Simulation summary

crystal & system & theory & remark & result \\
\hline
SiF on Si-terminated tetragonal WSi$_2$(112) with 4.8 preadsorbed Cl atoms per nm² & in-plane cell area 1.24 nm² & optB88-vdW//rev-vdW-DF2 & the same calculation in rev-vdW-DF2 missed its lab check on clean surfaces & formation energy (against HF(g), SiH4(g) and H2(g)) -1.31 eV \\
AlI$_2$ adsorbed on Al/Cu-terminated θ-CuAl$_2$ (101) slab & - & r²SCAN+rVV10//rev-vdW-DF2 & the same calculation in rev-vdW-DF2 missed its lab check & formation energy (against Al(s), HI(g) and H2(g)) -3.22 eV \\
V_O containing one H in amorphous In_3Hf_1Zn_2O_x & averaged over sites, Fermi level at E$_C$, chemical potentials from ½O$_2$ and ½H$_2$ & HISS & a learned potential made the glass; not checked against measurements & formation energy (charge +1) 4.10 eV \\
O monovacancy close to the am-SiO$_2$/beta-Ga$_2$O$_3$($\bar{2}$01) heterointerface & 5.7 Å into the amorphous SiO2 from interface 1, at a site bonded to 2 Si, Fermi level at the VBM of β-Ga2O3, against O2 molecules & HISS & one site in one model; not converged with the cell's size; not checked against measurements & formation energy (charge +2) 0.93 eV \\